| compound | space group | system | functional | remark | result |
|---|---|---|---|---|---|
| the reaction RuCp2* → Ru(cyclo[CCHCHCHCH])(Cp)* + H* on Ru(0001) precovered with 7.5 H per nm² | - | 1.59 nm² cell | harmonic transition-state theory on rev-vdW-DF2 | this method missed its lab check on clean surfaces' barriers; any barrier to entering the layer is left out; may be too fast, as any rise to the separated fragments isn't counted | log10 of the reactive sticking coefficient at 300 °C, neglecting site blocking by the layer 0.0 |
| model 2 of the SiO2/Si(001) interface | - | O atom (bonded to 2 Si at 1.63 to 1.65 Å with an angle of 157°; 4.6 Å from the defect's centre; 0.5 Å into the amorphous SiO2 from the interface) at a regular Si-Si bond with added 2 F (charge 0; 1.1 Å into the Si from the interface) in a stack | HSE06 | one small model of the interface | ground-state O partial charge from intrinsic atomic orbitals -0.90 e |
| amorphous silicon oxycarbide with 9% C and no H (modelled as Si42C10O64) | - | reaction Si-O + H2O → Si-OH + H-O of one molecule with one Si-O bond, at one 1.63 Å bond picked as typical, with the attacked Si bonded to 4 O, and the leaving O to 2 Si at an angle of 134° to the bond | transition-state theory on r2SCAN+rVV10 | not checked against measurements; the glass is a bond-switching model; the attacked bond doesn't fully break; no tunnelling or back reaction | pre-exponential factor including the ZPE term at 25 °C (log10 of the value in s⁻¹) 14.6; log10(k/s⁻¹) at 400 °C, with the molecule already next to the bond 2.7; log10(r/s⁻¹) for the per-bond rate r at 400 °C and an equilibrium gas pressure of 1 bar -4.3; pre-exponential factor including the ZPE term at 400 °C (log10 of the value in s⁻¹) 13.5; log10(k/s⁻¹) at 900 °C, with the molecule already next to the bond 6.9; log10(r/s⁻¹) for the per-bond rate r at 900 °C and an equilibrium gas pressure of 1 bar -0.2 |
| hydroxylated α-Al2O3(0001), with 15.3 bridging OH per nm² | - | band of the Al-O stretch of OH bonded to two Al (mixed with the motion of the slab's own bonds; 3 modes per cell) at the reacting site after the step O-H* + HfCl4 → O-HfCl3* + HCl, 1.4 nm² cell | PBEsol | the product may have lower forms | mean length of the bonds involved in the stretch 1.810 Å |
| EtCOOH adsorbed on bare RuAl(110) | - | coverage 1.00 per nm², intact | r2SCAN+rVV10 | - | energy cost of deforming the surface to its adsorbed geometry 0.19 eV; E(adsorbate in adsorbed geometry) − E(relaxed free adsorbate) 2.62 eV; interaction energy of the deformed adsorbate and surface -3.92 eV; Ec^nl contribution to E_ads -0.44 eV |
| amorphous InGaZnO_x (In/Ga/Zn molar ratio 1/2/1) | - | metal atom (of those within 4 Å) whose 1s level changes most at interstitial H (charge +1) | HSE06 ΔSCF on r2SCAN geometries | not checked against measurements; a learned potential made the glass; some sites include a lasting rearrangement of the glass | 1σ width of the Ga 2p core-level shift (CLS) distribution for the 5 sites where that species is Ga 0.44 eV; 1σ width of the In 3d core-level shift (CLS) distribution for the 5 sites where that species is In 0.17 eV; 1σ width of the Zn 2p core-level shift (CLS) distribution for the 5 sites where that species is Zn 0.07 eV |
| tetragonal P42/nmc Hf0.5Zr0.5O2 with Al substituting 3.12% of the cation sites and F substituting 1.56% of the anion sites | - | fully relaxed, single Zr16Hf15AlO63F SQS | r2SCAN+rVV10 | - | mean Born effective charge on Al atoms 3.22 e; mean Born effective charge on Hf atoms 5.28 e; mean Born effective charge on Zr atoms 5.38 e; mean Born effective charge on O atoms -2.65 e; mean Born effective charge on F atoms -1.49 e |
| Si-O bond breaking by HCl(aq) in SiO2 modeled as a Si(OH)2F-OSi(OH)3 cluster | - | 3 extra explicit H2O, [preassociated etchant] = 1 M, associative alternative to the lowest-energy path found | ωB97M-V/SMD//B3LYP-D4 | this method missed its lab check | overall free-energy barrier ΔG‡ (25 °C, largest climb from the reactants or any earlier minimum) 88.9 kJ mol⁻¹ |
| gas-phase dissociative electron attachment e⁻ + HfCp2Me2 → HfCp2Me⁻ + CH3 | - | - | r2SCAN-D4//ωB97X-D3(BJ) | not checked against measurements | thermodynamic threshold energy at 0 K 2.52 eV |
| gas-phase reaction Mo(MeCp)(CO)2(NO) + NH3 → Mo(NH2)(CO)2(NO) + MeCpH | - | - | r2SCAN-D4//PBE0-D3(BJ) | not checked against measurements; the saddle lies below the separated products; the barrier from the reactants' complex may be much higher | HTS − ΣH(separated reactants) at 298 K, one step 129.3 kJ mol⁻¹ |
| amorphous InGaZnO4 (cooled at 270 K/ps) | - | Zn atom (bonded to 4 O; to 3 O without the defect; 3.82 Å from the defect) at interstitial H (charge -1; as H on metal; nearest metals Zn at 1.6 Å, Zn at 1.8 Å, In at 2.7 Å, Zn at 3.2 Å and Zn at 3.6 Å) | r²SCAN | not checked against measurements; a learned potential made the glass; the structure isn't a minimum in HSE06; usually not the lowest form at this charge; without the cell's charged background, about 0.2 eV higher per unit of positive charge; with the core hole its sign may differ | initial-state Zn 1s core-level shift (CLS) from the mean Zn binding energy in the defect-free film -0.14 eV; initial-state Zn 1s core-level binding energy shift relative to the same atom in the defect-free structure -0.41 eV |
| MoSi2(10-11) surface reaction SiCl2F* → SiClF* + Cl* (hexagonal crystal structure, Si-terminated slab) | - | - | rev-vdW-DF2 | the saddle has no imaginary mode on a rigid slab | Si-Cl bond length in the transition state (breaking bond) 2.38 Å; net Bader charge of the adsorbate at the transition state -0.54 e; ZPE correction to the forward barrier -0.01 eV |
| TiN | Fm-3m | under a constant hydrostatic tension of 2 GPa, in tension along [100], other stresses relaxed, stress and strain counted from the hydrostatic state | r²SCAN | past the first instability in r2SCAN | transverse strain perpendicular to the loading direction and to [010] at 10% tensile strain -1.5 %; transverse strain perpendicular to the loading direction and to [010] at 12.5% tensile strain -1.8 %; transverse strain perpendicular to the loading direction and to [010] at 15% tensile strain -2.1 %; transverse strain perpendicular to the loading direction and to [010] at 17.5% tensile strain -2.4 % |
| unsupported (010) nanosheet comprising 6 cationic layers of orthorhombic Pbcn-Hf0.5Zr0.5O2 | - | indices based on a 4.9 × 5.7 × 5.2 Å unit cell, layered Hf/Zr ordering, bare surfaces | r2SCAN+rVV10 | not checked against measurements | tensile (+) or compressive (−) surface stress along the cell's 4.95 Å axis 1.01 N/m; τ⊥ (surface stress normal to the 4.95 Å cell edge, tension positive) 3.26 N/m; surface shear stress magnitude along the 4.95 Å cell vector 4.79 N/m |
| gas-phase reaction Zr(OEt)4 → Zr(OH)(OEt)3 + C2H4 | - | - | PBE0-D3(BJ) | not checked against measurements | Δ‡H at 298 K (one step) 272.9 kJ mol⁻¹; entropy of activation at 298 K and 1 bar (one step) 20 J/(mol K) |
| nickel disilicide | Fm-3m | Si-site vacancy | PBEsol + transition-state theory with r2SCAN vibrations | the same calculation in r2SCAN missed its lab check on diffusion in compounds | log₁₀ of the defect's own diffusivity (cm²/s, not multiplied by defect concentration) at 300 °C -12.4 |
| aqueous half-reaction [Mn(NH3)(H2O)5]³⁺ + H2O + e⁻ ⇌ [Mn(NH3)(H2O)6]²⁺ | - | - | r2SCAN-D4/SMD//B3LYP-D4 with no outer waters and a literature proton hydration energy | the same calculation in ωB97M-V/SMD missed its lab check; the method's mean absolute error on like measurements is 0.26 V | standard electrode potential vs SHE 1.28 V |
| polar orthorhombic (Pca21) HfO2 with Y on 12.5% of the cation sites, Ce on 6.25% of the cation sites and compensating vacancies on 3.12% of the O sites | - | stress-free, one quasi-random Hf26Y4Ce2O62 cell, uniform polarization reversal with oxygen crossing the cation planes, through Pbcm | r²SCAN | the same calculation in r2SCAN+rVV10 missed its lab check; the polar phase is strongly distorted; real films switch at far lower fields | intrinsic coercive field for forward switching, from the steepest slope of the energy path 26.4 MV/cm; Ec,int from the path's maximum slope, backward direction 25.0 MV/cm |
| amorphous SiO2 with 4.1 Si-CH3 per nm² | - | Al atom (bonded to 3 Cl, and to O of the surface) of intact adsorbed AlCl3, coverage 0.69 per nm² | PBEsol ΔSCF on r2SCAN+rVV10 geometries | not checked against measurements; one small patch, and a learned potential made the glass | Al 2p3/2 core-level shift with respect to Al bound to 3 Cl atoms in gaseous AlCl3 -2.57 eV |
| hydrogenated amorphous silicon carbide (SiC:H) with 42% H (modelled as Si40C44H60) | - | reaction Si-C + HF → Si-F + H-C of one molecule with one Si-C bond, at one 1.95 Å bond picked as typical, with the attacked Si bonded to 1 H and 3 C, and the leaving C to 4 Si at angles of 108°, 109° and 110° to the bond, in the product | r2SCAN+rVV10 | the glass is a bond-switching model | Bader charge on the attacked Si atom 2.87 e; atoms-in-molecules (AIM) net charge of the leaving carbon -2.02 e; Bader charge on the F atom of the molecule -0.88 e; Bader charge q(H) of the transferred atom 0.03 e |
| amorphous InGaZnO_x (In/Ga/Zn molar ratio 4/2/3) | - | O atom (bonded to 2 In and 1 Zn; 3.82 Å from the defect) at interstitial H (charge +1; as a hydroxyl; nearest metals Zn at 2.5 Å, In at 2.6 Å, Ga at 2.6 Å, In at 3.3 Å and Ga at 3.4 Å) | r²SCAN | such values missed their lab check; a learned potential made the glass; includes a lasting rearrangement of the glass | ¹⁷O quadrupole coupling constant (C_Q) -3.48 MHz; electric-field-gradient (EFG) asymmetry η 0.70 |
| rhombohedral YOF | R-3m | H on O's site | r²SCAN | this charge state isn't settled; may be far off, from a poor partition | hydrogen Bader net charge at a total defect charge of -2 -0.70 e; hydrogen Bader net charge at a total defect charge of -3 -0.69 e |
| amorphous In-Zn oxide (In:Zn = 1:1) | - | In atom (neighbours O at 2.15, 2.16, 2.20, 2.25, 2.25 and 2.27 Å; nearest metal Zn at 3.02 Å; 3.97 Å from the defect) at interstitial H (charge 0; as H on metal; nearest metals Zn at 1.6 Å, Zn at 1.9 Å, In at 2.4 Å, Zn at 3.1 Å and Zn at 3.2 Å) | HSE06 on r2SCAN geometries | a learned potential made the glass; the structure isn't a minimum in HSE06; this form is never the stable one in HSE06 | local s spin magnetization inside the PAW sphere -0.002 electrons; atomic p spin population (PAW sphere) -0.001 electrons; d contribution to the atomic spin moment inside the PAW sphere 0.001 electrons |
| free-standing (101) slab of polar orthorhombic (Pca21) HfO2 with 8 cation layers | - | polar axis along c, 2 H2O adsorbed on each surface and 1 H⁺ transferred from the positive to the negative surface per 36 Å² cell | r2SCAN+rVV10 | not checked against measurements | mean cation Bader charge QB in cation layer 1 from the positively polarised surface 2.64 e; mean cation Bader charge QB in cation layer 2 from the positively polarised surface 2.66 e; mean cation Bader charge QB in cation layer 3 from the positively polarised surface 2.66 e; mean cation Bader charge QB in cation layer 4 from the positively polarised surface 2.66 e; mean cation Bader charge QB in cation layer 5 from the positively polarised surface 2.66 e; mean cation Bader charge QB in cation layer 6 from the positively polarised surface 2.66 e |